PBEsol predicts that LiBO2 [P21/c] (remark: doubtful) has a directional harmonic mean hole mass ⟨1/m_h*⟩⁻¹ of 2.143 m0.